According to r²SCAN+U, LiNiCr(PO₄)₂ (Pc) has a density of 3.80 g/cm³ and an energy above the convex hull of competing phases of 13 meV/atom.
According to r²SCAN+rVV10, LiAgIn2Te4 (I-4) has a density of 5.38 g/cm³, an energy above the convex hull of competing phases of 1 meV/atom and a crystal binding energy relative to isolated atoms of 3.05 eV atom⁻¹.
At the DFT-r2SCAN level, Hf4Ru7As6 (Amm2) shows a density of 11.23 g/cm³, an energy above the convex hull of competing phases of 59 meV/atom, a crystal binding energy relative to isolated atoms of 5.76 eV atom⁻¹ and a density of states at the Fermi level of 0.42 per eV per atom.
At the DFT-r2SCAN level, LiGaAs (P3̄m1) shows a density of 4.32 g/cm³ and a crystal binding energy relative to isolated atoms of 2.98 eV atom⁻¹.
At the r²SCAN+rVV10 level, BaCuPH (P4/nmm) shows a density of 5.12 g/cm³, an energy above the convex hull of competing phases of 51 meV/atom, a crystal binding energy relative to isolated atoms of 3.70 eV atom⁻¹ and a density of states at the Fermi level of 0.35 per eV per atom.
According to DFT-r2SCAN, CaNi₃O₅ (P2₁/m) has a density of 5.56 g/cm³, an energy above the convex hull of competing phases of 25 meV/atom, a crystal binding energy relative to isolated atoms of 4.94 eV atom⁻¹ and a density of states at the Fermi level of 0.12 per eV per atom.
According to DFT-r2SCAN, W₂MnCoB₂ (Pmn2₁) has a density of 13.39 g/cm³, an energy above the convex hull of competing phases of 51 meV/atom, a crystal binding energy relative to isolated atoms of 6.39 eV atom⁻¹ and a density of states at the Fermi level of 0.36 per eV per atom.
At the DFT-PBEsol level, Rh₄Pd₆CdSi₅ (Pm) shows a density of 9.68 g/cm³, an energy above the convex hull of competing phases of 63 meV/atom and a density of states at the Fermi level of 0.24 per eV per atom.